First-principles data

We ran r²SCAN on HSE06 geometries on the Sc_Hf-W_Hf complex in baddeleyite-type hafnia (charge 0, spin 1/2, about C1 symmetry, nucleus: O with 1 W at 1.92 Å and 2 Hf at 2.15 to 2.18 Å, 1.92 Å from the atom with the most spin) (remark: the sign means little, as η is near 1) and found that its ¹⁷O quadrupole coupling constant is -2.31 MHz.
We ran r²SCAN on HSE06 geometries on the Ge_Si-S_O complex in alpha-quartz silica (P3221, No. 154) (charge +1, spin 1/2, about C1 symmetry, nucleus: O with 2 Si at 1.58 to 1.63 Å, 3.0 Å from the atom with the most spin) and found that its ¹⁷O quadrupole coupling constant is -5.04 MHz and its N↑ − N↓ in the atom's Voronoi cell is 0.038 electrons.